First-principles data

Calculations on a 6-atom Mn cluster on β-Si3N4(10-10) with 4.5 NH2 and 4.5 NH per nm² (lowest form found, unreacted with the surface) with HSE06+D3(BJ)//r2SCAN+rVV10 (remark: the same calculation in r2SCAN+rVV10 missed its lab check; its magnetic state differs between methods) yield an island binding energy per atom with respect to well-separated adatoms (> 0 if bound) of 0.83 eV and a binding energy per atom relative to free atoms (positive = bound) of 1.45 eV.